Computed values

DFT-r2SCAN run on Cr4BC in I422, -0.8% biaxial strain in the (001) plane finished: ε_zz (z normal to the (001) plane) = 0.747 %